Simulation summary

SiF<sub>3</sub>–CH<sub>3</sub> + HF<sub>2</sub>⁻(aq) (Si–C cleavage, low-k SiCOH cluster model) (plus 6 explicit H2O, etchant conc. 1 M, proceeding associatively) was studied in ωB97M-V/SMD//B3LYP-D4 (remark: this method missed its lab check), where its electronic energy change on forming the reactant complex from the isolated reactants equals -12.4 kJ mol⁻¹, its ΔE<sub>elec</sub> of the first intermediate (adduct) vs. separated reactants equals -48.1 kJ mol⁻¹, its electronic energy of the second transition state relative to the separated reactants (Si-F forms and H transfer) equals -20.1 kJ/mol, its ΔE<sub>el</sub>(separated reactants → adduct IM2) equals -41.2 kJ mol⁻¹, its third-transition-state electronic energy ΔE measured from the isolated reactants (Si–C bond scission accompanied by H transfer) equals 61.8 kJ mol⁻¹ and its relative electronic energy of the product complex (separated reactants set to zero) equals -126.3 kJ mol⁻¹. The reaction NMe3 → C3H8N* + H* (by C-H scission; NMe3 = trimethylamine) on Cu(111) (clean surface) (cell footprint 0.88 nm²) was studied in RPBE//r2SCAN+rVV10 (remark: not checked against measurements), where its E(adsorbed products) − E(separated reactants), with the surface annealed equals 1.33 eV. HfF<sub>4</sub> adsorbate on the clean (110) surface of tungsten (molecularly adsorbed at 0.88 per nm²) was studied in r2SCAN+rVV10 (remark: this method missed its lab check), where its adsorption energy, negative when adsorption is favourable equals -2.18 eV. Arsenic incorporated on the oxygen sublattice (AsO) in monoclinic zirconia [P2<sub>1</sub>/c] (charge 0, spin 1/2, on the O site with 3 Zr at a mean 2.09 Å, about C1 symmetry, nucleus: O with 4 Zr at 2.10 to 2.35 Å, 2.88 Å from the atom with the most spin) was studied in DD-PBE0 on HSE06 geometries (remark: this charge is never the stable one), where its ¹⁷O Fermi contact term equals -9.38 MHz, its A<sub>dip</sub>(¹⁷O) (A∥ = A<sub>iso</sub> + 2A_dip) equals -2.14 MHz, its ¹⁷O quadrupole coupling constant equals -1.09 MHz and its N↑ − N↓ in the atom's Voronoi cell equals 0.017 electrons. Within PBE0-D3(BJ)/SMD//B3LYP-D4, the aqueous cleavage of the Si-Si bond of SiH2(SiH3)-SiH3 (a cluster model of silicon) by HF2⁻ with NH4⁺ (3 further explicit waters, etchant at 1 mol/L, its parts already together, associative path) (remark: this method missed its lab check; the change with temperature is unreliable) is found to have a lg(k/s⁻¹) per bond from Eyring theory at 80 °C and c(preassociated etchant) = 1 mol/L of -3.9. gaseous CoCp(vtms)(CO) (vtms: vinyltrimethylsilane) was studied in PBE0-D3(BJ), where its shortest Co-C distance, centre to ligand equals 1.719 angstrom, its r<sub>max</sub>(Co–C), central atom to ligand equals 2.095 angstrom, its IAO net atomic charge on the central cobalt atom equals 0.77 e and its Bader charge of the central Co atom equals 0.64 e. thermal ALD growth of CoSi on the Co/Si-terminated (100) surface of CoSi from cobalt N,N'-dimethylacetamidinate, Co(Me-amd)2, followed by SiH<sub>3</sub>Cl (doses: 10 Pa for 2 s then 100 Pa for 10 s, with 5 s purges, Me-amd: N,N'-dimethylacetamidinate) was studied in a mean-field microkinetic model on RPBE//rev-vdW-DF2 (worse than guessing on published processes) (remark: this model missed its lab check; growth from the precursor alone may be false; the precursor already loosens a ligand as it lands; the model has no sink for the precursor's carbon, so any that stays limits growth; unlimited, CVD-like growth from an endless supply of gas, off the film's composition, with solid C favoured; the amount may depend on the film's assumed reach), where its net growth per cycle (GPC) of Co at 200 °C equals 180 atoms/nm² and its net growth per cycle (GPC) of Si at 200 °C equals 360 atoms/nm². Within transition-state theory on r2SCAN+rVV10, (1-ethyl-1,4-cyclohexadiene)(ethylbenzene)ruthenium adsorbed on a full inhibitor layer of aniline (bound by aniline → C6H6N* + ½ H2; 4.5 per nm²) on bare (100) face of TiN (supercell area 1.78 nm², p<sub>gas</sub> = 10 Pa) (remark: not checked against measurements; its electronic state is in doubt; with estimated vibrations) is found to have a lg θ<sub>eq</sub> for molecular adsorption at 250 °C, with no reactions considered of -10.3. The reaction O-H* + AlMe3 → O-AlMe2* + CH4 (first ligand exchange) on Si(100)-2×1 surface with one OH and one H per dimer and all OH groups aligned on one side of the row (calculated in a cell of 1.18 square nanometers) was studied in HSE06-D3(BJ)//r2SCAN+rVV10 (remark: r2SCAN+rVV10 missed its lab check on barriers), where its forward barrier from the adsorbed state equals 0.68 eV, its E<sub>TS</sub> relative to the separated reactants equals -0.63 eV and its reverse activation energy relative to the adsorbed products equals 1.91 eV. Within B2GP-PLYP-D3(BJ)//ωB97X-D3(BJ), gaseous Rh(PH3) (name: (phosphine)rhodium) (remark: not checked against measurements; a ground state's spin is unsure; more diffuse functions might bind the anion more) is found to have an adiabatic electron affinity of 0.32 eV and an anion vertical detachment energy of 0.32 eV. A surface Ru atom (bonded to H, 6 Al and 4 Ru; level with the adsorbate-free surface's top heavy atom; one of 2 alike) beside intact adsorbed ZrCp(NMe2)3 on bare (110) face of RuAl (surface coverage 1.00 nm⁻²) was studied in r2SCAN ΔSCF on r2SCAN+rVV10 geometries (remark: its lab check passed, but had no case like this; its calibration, in a metal, may not carry over), where its Ru 3d5/2 core-level binding energy (CLBE, Fermi-level reference, aligned to one measured peak) equals 278.52 eV. Within r2SCAN on r2SCAN+rVV10 geometries, the Fe-for-Ti substitution complexed with V_O at a tetragonal PbTiO<sub>3</sub> 180° DW (wall plane (100)) (a and b axes locked to SrTiO<sub>3</sub>, migration of a wall held planar, one defect pair per 65 Å² of wall, overall charge +1, nonpolar parent-cell positions (0.5, 0.5, 0.5) and (0.5, 0, 0.5)) (remark: not checked against measurements; uncorrected for its images' field, which can attract the wall) is found to have an activation energy of the single wall step that crosses the defect, taken in the easier direction of 0.232 eV, an activation energy of the single wall step that crosses the defect, taken in the harder direction of 0.233 eV, an overall DW propagation barrier across the defect site (easier direction) of 0.622 eV and an overall barrier to wall passage through the defect, higher-barrier direction of 0.622 eV. Within r2SCAN-D4/SMD//B3LYP-D4, Ge–H bond cleavage in GeF<sub>3</sub>-H by HF in aqueous solution (plus 3 explicit H2O, etchant conc. 1 M, proceeding associatively) (remark: this method missed its lab check; ωB97M-V's barriers for Ge and SiGe are far above those from measured etch rates) is found to have an activation free energy at 25 °C (largest rise from the reactants or any earlier minimum) of 68.5 kJ mol⁻¹ and a log10 k (Eyring, per bond, k in s⁻¹, 25 °C, 1 M etchant) of 0.8. A surface Al atom (bonded to 9 Al, and to Hf of the adsorbate; 0.1 Å above the adsorbate-free surface's top heavy atom; one of 2 alike) beside intact adsorbed Hf(NMe2)4 on bare Al(111) (coverage 0.91 per nm²) was studied in PBEsol ΔSCF on r2SCAN+rVV10 geometries (remark: its lab check passed, but had no case like this), where its Al 2p3/2 core-level binding energy (CLBE, Fermi-level reference, aligned to one measured peak) equals 72.49 eV and its aluminum 2p3/2 core-electron binding energy shift (ΔCEBE) from the same level in the substrate equals -0.15 eV. O interstitial at the coincidence-site-lattice interface between CoAl(110) and Si-terminated 3C-SiC(111) (one solute atom per 0.90 nm², with SiC strained 3.1% and -3.3% to fit a 8:11 surface-cell match at 12.4° rotation) was studied in DFT-r2SCAN (remark: not checked against measurements; an idealized interface, with no sites tried inside the SiC; may not be fully relaxed; the host has moments that may be an artifact; the interface was relaxed in a higher electronic state; includes a transfer of charge that parted faces wouldn't have), where its free-surface segregation energy (interstitial, bulk CoAl reference, solute on the SiC fracture face, negative = binding) equals -4.44 eV. Within ωB97M-V//ωB97X-D3(BJ), the electron-induced loss of a singly charged iodine cation from gas-phase SiHI<sub>2</sub> leaving neutral SiHI and 2 free electrons (remark: not checked against measurements) is found to have a 0 K thermochemical limit for the reaction of 12.05 eV. the gas-phase dissociative electron attachment e⁻ + EtSH → CH3CH2S⁻ + H (parent molecule: ethanethiol) was studied in ωB97M-V//ωB97X-D3(BJ) (remark: not checked against measurements), where its 0 K thermochemical limit for the reaction equals 1.80 eV. Within rev-vdW-DF2, Mo(CH2CHCH2)Cp(CO)2 adsorbed on Mo(321) (remark: some starts fell apart, so it may be short-lived) is found to have a shortest Mo(adsorbate)–Mo(surface) bond length of 2.59 angstrom, a shortest interfacial C–Mo bond, adsorbate C to surface Mo of 2.10 angstrom, a shortest interfacial H–Mo bond, adsorbate H to surface Mo of 1.95 angstrom, a shortest interfacial O–Mo bond, adsorbate O to surface Mo of 2.08 angstrom, a longest C-H bond length in the adsorbate of 1.20 angstrom and a longest Mo-C bond length in the adsorbate of 2.57 angstrom. the Cu + Os system (two neutral atoms in free space) (different orbitals for different spins, lowest state found) was studied in scalar-relativistic r2SCAN, where its ⟨S²⟩(R = 1.4 Å) equals 1.19, its ⟨S²⟩(R = 1.5 Å) equals 3.78, its ⟨S²⟩(R = 1.6 Å) equals 3.79, its ⟨S²⟩(R = 1.8 Å) equals 3.80, its ⟨S²⟩(R = 2 Å) equals 3.80 and its ⟨S²⟩(R = 2.2 Å) equals 3.80. Indium vacancies in cubic indium oxide (In(S<sub>6</sub>) site, q = -3, without phonon-carrier scattering, n<sub>def</sub> = 1e20 cm⁻³) was studied in PBEsol (partly with r2SCAN force constants) + T-matrix and Boltzmann transport (remark: the same calculation in r2SCAN missed its lab check on dopants that give free carriers; the defect's scattering is probably a little low; a lower structure may have been missed; this charge state may not be the stable one), where its κ<sub>lat</sub> at 300 K with boundary scattering (L = 20 nm) equals 2.96 W/(m K), its κ<sub>lat</sub> at 300 K with boundary scattering (L = 100 nm) equals 4.41 W/(m K) and its κ<sub>lat</sub> at 300 K with boundary scattering (L = 1000 nm) equals 6.84 W/(m K). C15 HfNi<sub>2</sub> [Fd-3m] (geometry optimized at the r²SCAN level) was studied in LAK + Boltzmann transport with a constant relaxation time (remark: the same calculation in r2SCAN missed its lab check on Hall coefficients for a constant mean free path; the mean Hall coefficient's sign depends on the scattering that is assumed), where its ordinary R<sub>H</sub> (295 K, B → 0) equals 7.45 ×10⁻¹⁰ m³/C. Within harmonic transition-state theory on RPBE//rev-vdW-DF2, the reaction cyclo[CCCH2CH2CHCHCH2CH2]* → cyclo[CCCH2CH2CHCHCH2CH]* + H* on Ru(0001) is found to have a log₁₀ of the forward rate constant k<sub>f</sub> (s⁻¹) at 200 °C of 9.1, a log₁₀ of the forward rate constant k<sub>f</sub> (s⁻¹) at 300 °C of 9.8, a log₁₀ of the forward rate constant k<sub>f</sub> (s⁻¹) at 400 °C of 10.3 and a log10 of the site-normalized backward rate constant in s⁻¹ at unit coverages, 300 °C of 7.5. gaseous Fe(CO)3(PH3) (name: tricarbonyl(phosphine)iron) was studied in ωB97X-D3(BJ) (remark: a ground state's spin is unsure), where its zero-point vibrational energy equals 1.397 eV. Within ωB97X-D3(BJ), gaseous Zn(acac)⁻ (singlet, anion of: (acetylacetonato)zinc) is found to have a zero-point vibrational energy of 3.014 eV.